Mg2GeSiN4 [Pc] was studied in HSE06@PBE, where its calculated energy band gap equals 4.8 eV.

Within DFT (PBEsol), the point defect W_Ti in trigonal Ta₂TiMoC₂ [P3m1, no. 156] (substitution level 1/4) is found to have a density of states within about 0.4 eV of the Fermi energy of 0.410 states/eV per atom.